DFT results

GeSn2N4 (010) surface [P2_1/m, monoclinic], 5.0 Å thick film by MACE-MPA-0 (machine-learned potential) -> surface energy σ 1.38 J m-2
ordered Mo0.75W0.25Si2 (010) surface [Immm, orthorhombic], 11.8 Å thick film by rSCAN (remark: doubtful: it includes the strain energy of another functional's geometry) -> surface energy σ 2.45 J m-2
t-tellurium (0001) surface, 14.0 Å thick film by PET-MAD-S 1.6 (machine-learned potential) -> surface energy σ 0.50 J m-2
Al3Ag (111) surface [Pm-3m, cubic], 9.3 Å thick film by DFT (PBE) (remark: doubtful: it includes the strain energy of another functional's geometry) -> surface energy σ 0.54 J m-2
ordered In0.5Ga0.5As (11-20) surface [R3m, rhombohedral], 6.3 Å thick film by PET-OMAD-S (machine-learned potential) -> surface energy σ 0.56 J m-2
W4Mo [Fmmm], (010) surface, 6.7 Å film by optB88-vdW (remark: doubtful: it includes the strain energy of another functional's geometry) -> surface energy σ 3.49 J m-2
MgSc2Ga2 (100) surface [P4/mbm, tetragonal], 3.6 Å thick film by MACE-MPA-0 (machine-learned potential) -> surface energy σ 1.32 J m-2
ordered Hf0.5Ti0.5O2 (110) surface [I4_1md, tetragonal], 4.7 Å thick film by DFT (PBEsol) -> surface energy σ 1.01 J m-2
Ge5Si2C (11-20) surface [P3m1, trigonal], 5.6 Å thick film by DFT (PBEsol) (remark: doubtful: the cells may differ in a second way, such as a distortion that only some of them made, so their differences needn't come from the stated change) -> surface energy σ 0.59 J m-2
NaScSi2O6 pyroxene (001) surface, 5.1 Å thick film by MACE-MPA-0 (machine-learned potential) -> surface energy σ 1.29 J m-2
Ga3As2Sb [Imm2], (010) surface, 6.2 Å film by PW91 (remark: doubtful: it includes the strain energy of another functional's geometry) -> surface energy σ 0.59 J m-2
RuPtGeSi (001) surface [P2_1, monoclinic], 4.9 Å thick film by PET-OMat-S (machine-learned potential) -> surface energy σ 1.40 J m-2